Calculated properties

At the r²SCAN level, Ta2Co21B6 [Fm-3m] shows a mean atoms-in-molecules (AIM) basin volume for Ta of 12.6 Å^3, a mean atoms-in-molecules (AIM) basin volume for Co of 10.3 Å^3 and a mean atoms-in-molecules (AIM) basin volume for B of 7.4 Å^3.

At the r2SCAN+rVV10 level, AgRb2Cs3Cl6 [C2/m] shows an electron density-of-states effective mass of 0.45 m_0, a 300 K effective density of conduction-band states NC of 7.6e+18 cm⁻³, an energy separation between the two lowest conduction bands of 1.71 eV, a m*_DOS,h of 21 m_0, a hole effective density of states (Nv) at 300 K of 2.3e+21 cm⁻³ and a valence-band separation Ev1 − Ev2 of 0.19 eV.